compound, symmetry, case, observed, method, remark, surface energy [J m-2]
(11-20)-oriented rhombohedral MgZnTe2 surface, "R3m, #160", film 4.4 angstroms in thickness, -, SevenNet-0 (machine-learned potential), -, 0.20
(010)-oriented orthorhombic dicobalt silicide surface, -, film 5.6 angstroms in thickness, -, SevenNet-0 (machine-learned potential), -, 2.03
tetragonal LuNi2B2C (lutetium nickel borocarbide), "I4/mmm, #139", "(100) slab, film 5.2 angstroms in thickness", -, PBE, -, 2.24
orthorhombic Cd2SiO4 (cadmium orthosilicate), "Pbam, #55", "(010) slab, film 9.7 angstroms in thickness", -, MACE-MPA-0 (machine-learned potential), -, 1.11
(11-20)-oriented rhombohedral ScInO3 surface, "R3c, #161", film 8.1 angstroms in thickness, -, MACE-MPA-0 (machine-learned potential), -, 1.31
(10-10)-oriented wurtzite copper hydride surface, -, film 7.3 angstroms in thickness, -, PBEsol, -, 0.56
(11-20)-oriented trigonal In3AsSb2 surface, "P3m1, #156", film 6.8 angstroms in thickness, -, MACE-MPA-0 (machine-learned potential), -, 0.41
(0001)-oriented hexagonal germanium dioxide surface, -, film 9.5 angstroms in thickness, -, rigid-ion Morse (force field), -, 1.22
InN, F-43m, "(110) surface, 7.1 Å film", -, PET-OMAD-S+D3(BJ) (machine-learned potential), -, 1.80
osbornite (titanium nitride), -, "(001) slab, film 10.6 angstroms in thickness", -, PW91, doubtful: it includes the strain energy of another functional's geometry, 1.25
(100)-oriented eta2-AlCu surface, -, film 3.9 angstroms in thickness, -, EAM (force field), -, 1.20
CsRbPtCl6, F-43m, "(110) surface, 3.7 Å film", -, PBE, -, 0.11
Ru, Fm-3m, "(110) surface, 5.3 Å film", -, PET-MAD-S 1.6 (machine-learned potential), -, 3.07
(11-20)-oriented L11 CoPt surface, "R-3m, #166", film 4.1 angstroms in thickness, -, PBE, -, 2.03
hcp Cu, P63/mmc, "(10-11) surface, 7.9 Å film", Cu (Fm-3m): mean surface energy = 1.78 J/m², SCAN, doubtful: it includes the strain energy of another functional's geometry, 1.67
(001)-oriented tetragonal Hf5Te4 surface, "I4/m, #87", film 5.7 angstroms in thickness, -, PET-OMAD-S (machine-learned potential), -, 1.14
(11-20)-oriented hexagonal FeNi surface, "P-6m2, #187", film 7.6 angstroms in thickness, -, PBE, -, 2.19
SnO2, P3121, "(0001) surface, 6.3 Å film", -, PET-OMAD-S (machine-learned potential), -, 0.85
VNbC2, P-6m2, "(11-20) surface, 8.8 Å film", -, RPBE, doubtful: it includes the strain energy of another functional's geometry, 2.21
(001)-oriented MnP-type platinum silicide surface, -, film 6.0 angstroms in thickness, -, WC, doubtful: it includes the strain energy of another functional's geometry, 1.79
Ti2CN, P4/mmm, "(110) surface, 6.4 Å film", -, MACE-MPA-0 (machine-learned potential), -, 2.03
(100)-oriented orthorhombic VWN2 surface, "Imm2, #44", film 7.1 angstroms in thickness, -, PBE, -, 2.57
(100)-oriented tetragonal MnFeNi surface, "I4mm, #107", film 6.1 angstroms in thickness, -, PBEsol, doubtful, 3.04
(11-20)-oriented trigonal MgCdSSe surface, "P3m1, #156", film 12.5 angstroms in thickness, -, PBEsol, -, 0.42
(110)-oriented orthorhombic Ni2CuAl surface, "Pmm2, #25", film 4.2 angstroms in thickness, -, PET-OMat-S (machine-learned potential), -, 1.48
(11-20)-oriented rhombohedral CdZnS2 surface, "R3m, #160", film 8.0 angstroms in thickness, -, PBE, -, 0.31
(10-11)-oriented magnesium metasilicate ilmenite surface, -, film 7.9 angstroms in thickness, -, r2SCAN+rVV10, doubtful: it includes the strain energy of another functional's geometry, 2.11
(110)-oriented orthorhombic LaSO surface, "Cmce, #64", film 10.7 angstroms in thickness, -, r2SCAN, -, 0.97
Co3Al4, C2/m, "(001) surface, 4.5 Å film", -, PBEsol, -, 1.87
(0001)-oriented rh-indium oxide surface, -, film 9.8 angstroms in thickness, -, LDA, doubtful: it includes the strain energy of another functional's geometry, 1.29
(110)-oriented zinc-blende boron phosphide surface, "F-43m, #216", film 4.8 angstroms in thickness, -, LDA, -, 2.41
(11-20)-oriented rhombohedral Mg5S4Te surface, "R-3m, #166", film 7.5 angstroms in thickness, -, RPBE, doubtful: it includes the strain energy of another functional's geometry, 0.55